At the vdW-DF2 level, the SnSiGe2 (010) surface (space group Pmc21) (7.1 Å film, hydrogen-capped) shows an electron affinity of 3.9 eV.

At the HSE06 level, the (11-20) surface of LiLuSTe (space group P3m1) (6.1 Å film) shows an electron affinity of 2.8 eV.

According to HSE06, the Ge9C (11-20) surface (space group R3m) (3.9 Å film) has an electron affinity of 4.2 eV.

At the r2SCAN level, the InGaSSe (100) surface (space group Pmn21) (11.7 Å film) shows an electron affinity of 4.0 eV.